## Ga2Al2GeAs2Se in C2
LDA results
remark: doubtful: it includes the strain energy of another functional's geometry
energy of mixing from Ga4GeAs2Se and Al4GeAs2Se in the I-42m structure: 1.684 meV/atom